Calculated properties

According to r²SCAN, a Ru dopant on a Si site (Ru_{Si}) in 4H-silicon carbide (ground-state configuration in each charge state) (remark: not checked against measurements) has a relaxation volume in charge state 0 of 5.2 Å3, a formation energy sensitivity to equibiaxial tensile strain in the (001) plane for the defect with charge 0, ∂E_form/∂ε of -132 meV/% and a formation energy change per unit tensile strain under [100] uniaxial stress, defect charge 0 of -53 meV/%.
At the GGA-PBEsol level, the Si interstitial (Si_{i}) in monoclinic zirconia (at the global minimum of its migration energy profile) (remark: not checked against measurements) shows a relaxation volume (charge state +4, electron reservoir at the VBM) of 6.1 Å3 and a relaxation volume ΔV_rel of the +4 charge state, Fermi energy at the conduction band edge of 9.9 Å3.
According to r²SCAN, an Au dopant on a Ga site (Au_{Ga}) in gallium nitride (GaN) (ground-state configuration in each charge state) (remark: not checked against measurements) has a relaxation volume (charge state -1, electron reservoir at the VBM) of 8.6 Å3, a relaxation volume ΔV_rel of the -1 charge state, Fermi energy at the conduction band edge of 2.9 Å3, a strain derivative of the defect formation energy, dE_f/dε, for biaxial tension in the (001) plane, q = -1, EF at the VBM of -178 meV/% and a strain coefficient of the formation energy for uniaxial stress along [100], tension positive, charge state q = -1, EF = VBM of -60 meV/%.
According to HSEsol, Y at a substitutional site (Y_{Si}) in silicon (Si) (ground-state configuration in each charge state) has a relaxation volume (charge state -1, electron reservoir at the VBM) of 8.1 Å3, a relaxation volume ΔV_rel of the -1 charge state, Fermi energy at the conduction band edge of 10.8 Å3, a strain derivative of the defect formation energy, dE_f/dε, for biaxial tension in the (001) plane, q = -1, EF at the VBM of -63 meV/%, a minimum ∂E_form/∂ε over orientations, uniaxial tension along [110] with lateral relaxation, charge state -1, Fermi level at Ev of -36 meV/% and a max ∂E_form/∂ε for [110] uniaxial stress, tension positive, maximum taken over orientations, charge state q = -1, εF = VBM of -22 meV/%.
At the r²SCAN (VASP) level, Cu substituting for Al at the (111) coherent twin boundary in cubic aluminum (Al) (#225) shows a relaxation volume at a bulk-like site far from the fault plane of -5.0 Å3.
According to HSE06, the F interstitial (F_{i}) in low quartz (silica) (at the global minimum of its migration energy profile) (remark: a rival form or path lies close; not checked against measurements) has a relaxation volume (charge state -1, electron reservoir at the VBM) of 29.4 Å3 and a relaxation volume ΔV_rel of the -1 charge state, Fermi energy at the conduction band edge of 12.6 Å3.
At the r²SCAN level, an Os dopant on a Hf site (Os_{Hf}) in m-hafnium oxide (ground-state configuration in each charge state) (remark: not checked against measurements) shows a relaxation volume in charge state 0 of -0.6 Å3.
At the DD-r²SCAN level, the Ti interstitial (Ti_{i}) in gallium arsenide (GaAs) (ground-state configuration in each charge state) shows a relaxation volume (charge state +2, electron reservoir at the VBM) of 16.1 Å3, a relaxation volume ΔV_rel of the +2 charge state, Fermi energy at the conduction band edge of 52.6 Å3, a strain derivative of the defect formation energy, dE_f/dε, for biaxial tension in the (001) plane, q = +2, EF at the VBM of -86 meV/%, a minimum ∂E_form/∂ε over orientations, uniaxial tension along [110] with lateral relaxation, charge state +2, Fermi level at Ev of -45 meV/% and a max ∂E_form/∂ε for [110] uniaxial stress, tension positive, maximum taken over orientations, charge state q = +2, εF = VBM of -40 meV/%.